| crystal | space group | system | theory | density of states at the Fermi level [states/(eV atom)] |
|---|---|---|---|---|
| Co | P63/mmc | free-standing 0.46 nm diameter [2-1-10] nanowire, 4 atoms per repeat | r2SCAN on rescaled PBEsol geometries | 0.971 |